{"compound": "Ga₃Ge₂", "space_group": "R3̄m", "system": "neutral Ga vacancy (V_Ga) (next to 6 Ga and 6 Ge), Ga-rich environment, 35 atoms per supercell", "method": "MACE-MPA-0 (machine-learned potential)", "energy of formation [eV]": 0.10}
{"compound": "ordered GaAs₀.₅Sb₀.₅", "space_group": "R3m", "system": "neutral Ga vacancy (V_Ga) (next to 4 As), 32-site supercell, all Δμ = 0 relative to the elemental phases", "method": "DFT-PBEsol", "energy of formation [eV]": 2.77}
{"compound": "CoNiSi4", "space_group": "P4/mmm", "system": "neutral Ni-on-Co antisite, 24-atom cell, from the pure elements", "method": "PET-OMat-S (machine-learned potential)", "energy of formation [eV]": 0.36}
{"compound": "Ni2Al5", "space_group": "P63/mmc", "system": "neutral Al vacancy (next to 6 Al and 6 Ni), 28-atom cell, Ni-rich", "method": "DFT (LDA)", "remark": "doubtful: it includes the strain energy of another functional's geometry", "energy of formation [eV]": 0.55}
{"compound": "Ga₂AlP₃", "space_group": "Imm2", "system": "neutral P-on-Al antisite (P_Al), 30-site supercell, all Δμ = 0 relative to the elemental phases", "method": "DFT-PBEsol", "energy of formation [eV]": 3.05}
{"compound": "Al₆PAs₄Sb", "space_group": "P3m1", "system": "neutral P-on-Sb antisite (P_Sb), 48-site supercell, all Δμ = 0 relative to the elemental phases", "method": "PET-OMat-S (machine-learned potential)", "energy of formation [eV]": -1.19}
{"compound": "Ge3Si3N8", "space_group": "P-6", "system": "neutral N interstitial, 28-atom cell, from the pure elements", "method": "SevenNet-l3i5 (machine-learned potential)", "energy of formation [eV]": 3.94}
{"compound": "MgI₂", "system": "neutral Mg-on-I antisite (Mg_I) in a sheet, I-rich environment, 36 atoms per supercell", "method": "DFT-PBEsol", "energy of formation [eV]": 8.17}
{"compound": "ZrSnSe₄", "system": "neutral Sn vacancy (V_Sn) in a sheet, 36-site supercell, all Δμ = 0 relative to the elemental phases", "method": "PET-MAD-S 1.6 (machine-learned potential)", "energy of formation [eV]": 3.16}
{"compound": "HfTa3C4", "space_group": "R-3m", "system": "neutral Hf vacancy, 32-atom cell, from the pure elements", "method": "optB88-vdW", "remark": "doubtful: it includes the strain energy of another functional's geometry", "energy of formation [eV]": 5.94}
{"compound": "B5N3As2", "space_group": "R3m", "system": "neutral B-on-As antisite (site 2 of 2), 40-atom cell, from the pure elements", "method": "DFT-PBE", "remark": "doubtful: it includes the strain energy of another functional's geometry", "energy of formation [eV]": -3.12}
{"compound": "KCaCO₃F", "space_group": "P6̄m2", "system": "neutral O vacancy (V_O), 28-site supercell, all Δμ = 0 relative to the elemental phases", "method": "vdW-DF-cx", "energy of formation [eV]": 4.72}
{"compound": "ordered Zr₀.₅Ti₀.₅N", "space_group": "R3̄m", "system": "neutral Ti vacancy (V_Ti), 32-site supercell, all Δμ = 0 relative to the elemental phases", "method": "optB88-vdW", "remark": "doubtful: it includes the strain energy of another functional's geometry", "energy of formation [eV]": 3.59}
{"compound": "InGa₅P₆", "space_group": "P1", "system": "neutral Ga vacancy (V_Ga) (site 4 of 5), 24-site supercell, all Δμ = 0 relative to the elemental phases", "method": "DFT-PBE", "energy of formation [eV]": 4.00}
{"compound": "GeSiO4", "space_group": "Cmmm", "system": "neutral Si-on-Ge antisite, 24-atom cell, from the pure elements", "method": "revPBE", "remark": "doubtful: it includes the strain energy of another functional's geometry", "energy of formation [eV]": -3.32}
{"compound": "ordered NiGe₀.₅Si₀.₅", "space_group": "Pmm2", "system": "neutral interstitial H (Hᵢ), 32-site supercell, all Δμ = 0 relative to the elemental phases", "method": "DFT-PBE", "energy of formation [eV]": 0.50}
{"compound": "TiWAl₆", "space_group": "C2/m", "system": "neutral Al vacancy (V_Al) (next to 8 Al, 3 Ti and 1 W), 24-site supercell, all Δμ = 0 relative to the elemental phases", "method": "DFT-PBE", "energy of formation [eV]": 2.08}
{"compound": "Cd₂SbPS₆", "system": "neutral S vacancy (V_S) (3-fold site) in a sheet, 30-site supercell, all Δμ = 0 relative to the elemental phases", "method": "DFT-PBEsol", "energy of formation [eV]": -0.06}
{"compound": "SnSi4C5", "space_group": "P3m1", "system": "neutral C interstitial, 30-atom cell, from the pure elements", "method": "DFT-PBEsol", "energy of formation [eV]": 5.29}
{"compound": "NaGa₄", "space_group": "I4/mmm", "system": "neutral Na vacancy (V_Na), Ga-rich environment, 25 atoms per supercell", "method": "DFT-PBEsol", "energy of formation [eV]": 0.58}
{"compound": "Cu2Cd3Sn3O8", "space_group": "C2", "system": "neutral Cd-on-Sn antisite (site 1 of 2), 32-atom cell, from the pure elements", "method": "DFT-r2SCAN", "energy of formation [eV]": 1.15}
{"compound": "TiS₂", "space_group": "P3̄m1", "system": "neutral interstitial S (Sᵢ), S-rich environment, 27 atoms per supercell", "method": "SevenNet-l3i5 (machine-learned potential)", "remark": "doubtful: it includes the strain energy of another functional's geometry", "energy of formation [eV]": 2.54}
{"compound": "Sc₂ZrAs₂Se₂", "space_group": "Pmmm", "system": "neutral As vacancy (V_As) (6-fold site), 28-site supercell, all Δμ = 0 relative to the elemental phases", "method": "DFT-PBEsol", "energy of formation [eV]": 3.34}
{"compound": "Al₃NP₂", "space_group": "C222", "system": "neutral interstitial P (Pᵢ), 24-site supercell, all Δμ = 0 relative to the elemental phases", "method": "AM05", "remark": "doubtful: it includes the strain energy of another functional's geometry", "energy of formation [eV]": 2.22}